| Crystal | Symmetry | Theory | Formation energy per atom [eV per atom] |
|---|---|---|---|
| LiGaSi2O6 | C2/c | r2SCAN+rVV10 | -2.76 |
| RaTi6O13 | P-1, No. 2 | r2SCANh | -3.39 |